Simulation summary

TiHfSrBaO₆ [F-43m, #216], under 5 GPa pressure | HSE06 hybrid DFT | theoretical minimum vertical band gap: 4.097 eV